Calculated properties

[BEEF-vdW] InBSb2 [P3m1, no. 156], (11-20) slab, 4.0 Å slab: E_vac − E_VBM = 5.12 eV
[r2SCAN] Si3GeSn2 [P3m1, no. 156], Al atom occupying a Si lattice site (AlSi) (site 5 of 6), substituted fraction x = 1/18: substitution energy = 0.22 eV
[PBEsol] NbCo [Pmma, no. 51]: volume = 13.7 A^3/atom
[GW (G0W0@r²SCAN)] CaC4O4 [I4_1/amd, no. 141], neutral vacancy on the O sublattice (VO), 36-atom supercell: calculated largest gap near E_F = 4.257 eV, calculated electronic gap between occupied and empty levels = 4.257 eV
[PBEsol] Au4GeBi2 [P21/m], (010) surface, 9.2 Å film: electronic DOS in a window of about ±0.2 eV centered on the Fermi energy = 0.401 states/eV per atom
[optB88-vdW] orthorhombic LiInS2, (100) slab, 3.4 Å slab: E_vac − E_VBM = 6.33 eV
[r²SCAN+D3(BJ)] MoW3ReS9Te [Cm, no. 8]: magnetic moment per atom = 0.06 μB/atom
[HSE06] Sc4Ir2PdZn [R-3m, no. 166], Ga atom occupying a Zn lattice site (GaZn), substituted fraction x = 1/4: electronic DOS in a window of about ±0.4 eV centered on the Fermi energy = 0.411 states/eV per atom
[PBEsol] ThSi2-type YSi2 [I41/amd], Sr substituting for Y, 1 in 10: electronic DOS in a window of about ±0.4 eV centered on the Fermi energy = 0.429 states/eV per atom
[PBEsol] K2TcF6 [P-3, no. 147], Na atom occupying a K lattice site (NaK), substituted fraction x = 1/6 (remark: doubtful: the average over energy may be far from the value at the Fermi level itself, and can even change the other way): electronic DOS in a window of about ±0.4 eV centered on the Fermi energy = 0.919 states/eV per atom
[r²SCAN-L] Bi2Sb4SeTe8 [Cm, no. 8], atomically thin sheet, thickness of 2 layers: calculated band gap = 0.66 eV
[HSE06] MgIn2Ga2 [P4/mbm, no. 127], (100) slab, 3.6 Å slab: electronic DOS in a window of about ±0.2 eV centered on the Fermi energy = 0.267 states/eV per atom
[r²SCAN+D3(BJ)] As2PTe3 [Cm, no. 8]: enthalpy of formation = 0.10 eV per atom
[HISS] Ta5Mo2 [R-3m, no. 166], (0001) slab, 13.0 Å slab: electronic DOS in a window of about ±0.2 eV centered on the Fermi energy = 0.912 states/eV per atom
[r2SCAN] Ga4NP2As [P-4m2]: a = 3.743 Å, cell parameter along the c axis = 10.42 Å
[LDA] Sr4P2ClBr [P2/m, no. 10]: volume = 28.7 A^3/atom